ScZr2Ni2 (P4/mbm), (100) surface, 3.6 Å film
functional: r2SCAN+rVV10
theoretical band gap: 0.0 eV

cesium mercury tin telluride (Cs2HgSnTe4) (I-42m, No. 121), (100) surface, 9.0 Å film
functional: HSE06
ionization energy: 5.6 eV

FeCo3Ni2 intermetallic (C2/m, No. 12), (110) surface, 9.6 Å film
functional: r2SCAN
theoretical band gap: 0.0 eV

FeIr4Co3 (C2/m), Ru substituting for Ir, 1 in 16
functional: PBEsol
remark: doubtful: it relaxed to a cell whose proportions differ from the given one's by over 8%
density of states within about 0.4 eV of the Fermi level: 1.301 states/eV per atom
spin polarisation near the Fermi level: 2.05 %
net spin moment of the cell: 15.77 μB
largest spin moment on one atom: 2.019 μB

hafnium platinum sulfide (HfPt2S6) (R-3, No. 148), sheet, 1 layer
functional: HSE06+D3
theoretical band gap: 2.5 eV

ZrTiSn intermetallic (I4/mmm, No. 139), (001) surface, 7.8 Å film
functional: r2SCAN
mean distance to the nearest neighbour: 2.863 Å
distance between the film's outermost nuclei: 4.825 Å
shortest distance between two atoms: 2.858 Å

manganese chromium fluoride (MnCrF5) (C2/c, No. 15), cadmium at the chromium position (Cd_{Cr}), 16.7% Cd
functional: r2SCAN
net spin moment of the cell: 44 μB
largest spin moment on one atom: 4.255 μB

Sn2Ge2STe3 (R3m)
functional: HSE06
theoretical widest gap near the Fermi level: 0.593 eV
theoretical gap between filled and empty levels: 0.593 eV